Computed values

DFT (r2SCAN) gives Ti4SiB7 (No. 164) a calculated band gap of 0.0 eV.